When a surface W atom (bonded to 10 W, and to F of the adsorbate; 0.1 Å above the adsorbate-free surface's top heavy atom; one of 3 alike) beside intact adsorbed WF6 on bare W(110) slab (areal coverage of 0.88 per square nanometer) is calculated with r²SCAN ΔSCF on r²SCAN+rVV10 geometries (remark: its lab check passed, but had no case like this; at best metastable, as a reacted form is lower), the W 4f7/2 core-level binding energy relative to E<sub>F</sub> (calibrated against one experimental peak) is 31.51 eV, the W 4f7/2 binding energy shift relative to the substrate peak is 0.12 eV, the W 4f7/2 CLS in the initial-state approximation, relative to the substrate peak is 0.26 eV and the ΔBE_final(W 4f7/2) vs. substrate peak is -0.14 eV.